DFT results

When the gas-phase reaction MoCl4(NH2) → MoCl3(NH2) + Cl is calculated with PBE0-D3(BJ), the Mo-Cl distance to the leaving ligand in the reactant is 2.306 Å, the total Wiberg-Mayer bond order to the leaving ligand is 0.84, the relaxed force constant of the bond that breaks is 196 N/m, the Bader charge on the leaving ligand in the reactant is -0.51 e and the electronic dissociation energy to unrelaxed fragments is 289 kJ/mol.